Computed values

## cubic Fe₅Al₈ (space group I4̄3m, no. 217), (110) surface plane
r2SCAN results
r²SCAN adsorption energy of O: -1.895 eV

## hexagonal InMo₃Te₃ (space group P6₃/m, no. 176), (101̄0) surface plane
r2SCAN results
r²SCAN adsorption energy of O: 1.41 eV
r²SCAN adsorption energy of C: 3.64 eV
E_ads(C) − E_ads(O) (r2SCAN): 2.236 eV

## Fe6Ga2Al (space group C2/m), (010) surface
r2SCAN results
r²SCAN adsorption energy of O: -0.45 eV

## tetragonal TaPd (space group P4/nmm, no. 129), (001) surface plane
r2SCAN results
r²SCAN adsorption energy of O: -0.70 eV

## cubic Mn₃CoSi (space group P2₁3, no. 198), (221) surface plane
r2SCAN results
r²SCAN adsorption energy of O: -1.66 eV
r²SCAN adsorption energy of N: -1.88 eV
E_ads(N) − E_ads(O) (r2SCAN): -0.214 eV

## rhombohedral ZrTaC₂ (space group R3̄m, no. 166), (101̄4) surface plane, slab: large
r2SCAN results
r²SCAN adsorption energy of O: -0.045 eV

## orthorhombic Mn₅Fe₃ (space group Cmmm, no. 65), (221) surface plane
r2SCAN results
r²SCAN adsorption energy of O: -1.46 eV
r²SCAN adsorption energy of N: -0.98 eV
E_ads(N) − E_ads(O) (r2SCAN): 0.477 eV

## tetragonal Fe3B (space group I-4), (110) surface
r2SCAN results
r²SCAN adsorption energy of O: -0.96 eV
r²SCAN adsorption energy of N: -1.01 eV
E_ads(N) − E_ads(O) (r2SCAN): -0.049 eV